DFT results

- substitutionally Ga-doped MgZnO2 (Pmc21, 12.5% of Zn sites, 2.6×10²¹ cm⁻³), long-range-ordered alloy, regularly spaced neutral dopants, constrained to the pristine r2SCAN cell, no SO coupling: TASK on r²SCAN geometries (remark: the same calculation in HSE06 missed its lab check) computed Δ(EC − EV) on doping for the host-like band edges -0.221 eV